Formula  Symmetry  Method  Result
TaPd2Pt4 intermetallic  #12  DFT-r2SCAN  average Bader volume per Ta atom 12.0 Å³; average Bader volume per Pd atom 14.5 Å³; average Bader volume per Pt atom 16.6 Å³
LaYIr4 intermetallic  #216  DFT-r2SCAN  average Bader volume per La atom 18.6 Å³; average Bader volume per Y atom 14.1 Å³; average Bader volume per Ir atom 19.6 Å³
Sr2NiAg intermetallic  #38  DFT-r2SCAN  average Bader volume per Sr atom 22.9 Å³; average Bader volume per Ni atom 32.6 Å³; average Bader volume per Ag atom 35.8 Å³
Sr2Cu3Zn2  C2/m  DFT-r2SCAN  average Bader volume per Sr atom 21.2 Å³; average Bader volume per Cu atom 21.0 Å³; average Bader volume per Zn atom 19.9 Å³